Simulation summary

Within PBE+D3(BJ), monoclinic indium monoselenide (ε_[010] = +0.75%, uniaxial) is found to have a min. optical phonon freq. at Γ (imag. as negative) of 51.08 cm^-1.
A sheet of MoSeTe (+1.5% uniaxial strain in its plane, at right angles to a shortest lattice vector) was studied in DFT (PBE) (remark: without LO-TO splitting), where its highest Γ-point phonon frequency equals 313 cm^-1.
Within MACE-MPA-0 (machine-learned potential), Co₇W [Pmm2] is found to have a Hill shear modulus of 90.77 GPa, a modulus of elasticity (Hill average) of 239.1 GPa, a Poisson's ratio (Hill) of 0.317, an aggregate compressional wave velocity VP of 5.582 km/s, an isotropic aggregate VS of 2.890 km/s and a ΘD (elastic) of 428.1 K.
Within PBE+D3(BJ), In3GaSe2S2 [R3m] (+3% biaxial strain in the (0001) plane, other dimensions held) is found to have an electron effective mass m* of 0.22 m0.
Within DFT (PBEsol), Cs2LiIrC6N6 [Fm-3m] (+1.2% biaxial strain in the (001) plane) is found to have a density ρ of 3.325 g/cm³, an average distance from each atom to its closest neighbor of 1.616 angstrom, a shortest bond length from C to its first coordination sphere of 1.172 angstrom, a maximum distance from C to its first-shell neighbors of 1.174 angstrom and a strain perpendicular to the (001) plane of -0.644 %.
Within DFT (PBE), CrMnV2O8 [C2/m] (-0.5% biaxial strain in the (001) plane) is found to have a largest local magnetic moment (spin contribution) of 3.630 μ_B, a strain energy per atom of 0.387 meV/atom and a direction-averaged in-plane stress σip (positive for tension) of -1.060 GPa.
Within MACE-MPA-0 (machine-learned potential), MgCdSe2 [R3m] is found to have a heat of formation of -0.94 eV per atom.
cotunnite-type lead(II) fluoride (-1% biaxial strain parallel to (010)) was studied in DFT (PBE), where its electron effective mass m* equals 0.83 m0.
Within GFN1-xTB (tight binding), fluorite-type cobalt disilicide (+0.8% biaxial strain parallel to (001)) is found to have a strain energy per atom of 0.884 meV/atom and a direction-averaged in-plane stress σip (positive for tension) of 1.255 GPa.
Within DFT (PBEsol), VTaS₅ [I4mm] (4.5 GPa) is found to have a cell length a of 6.252 angstrom, a c lattice constant of 10.12 angstrom, a density ρ of 3.292 g/cm³, an average distance from each atom to its closest neighbor of 2.159 angstrom, a shortest bond length from V to its first coordination sphere of 2.087 angstrom and a maximum distance from V to its first-shell neighbors of 2.187 angstrom.
A sheet of germanium monosulfide (uniaxially strained in-plane by +2.4%, normal to a shortest lattice vector) was studied in DFT (LDA), where its CBM depth below vacuum equals 3.61 eV.
Re₂YSiC [Cmcm] was studied in DFT (PBEsol), where its density of states N(E) averaged over approximately EF ± 0.2 eV equals 0.443 states/eV per atom.
rhombohedral lanthanum manganite (in the ferromagnetic phase) was studied in hybrid DFT (HSE06), where its theoretical energy band gap equals 0.00 eV. In experiments on LaMnO3 (orthorhombic perovskite, Pnma), the optical gap is 1.1 eV (approximate).
Within MS2, In₄Cu [Ccce] is found to have a density of states N(E) averaged over approximately EF ± 0.2 eV of 0.380 states/eV per atom.
Within hybrid DFT (HSE06), InAlGaScO₆ [R3] is found to have a theoretical energy band gap of 5.07 eV.
ordered Ga₀.₇₅Al₀.₂₅As [Pm] ([001], [100] shear strain component = +3%) was studied in DFT (LDA), where its hole effective mass (harmonic mean over directions) equals 0.133 m0, its strain energy per atom equals 2.210 meV/atom and its shear stress equals 1.053 GPa.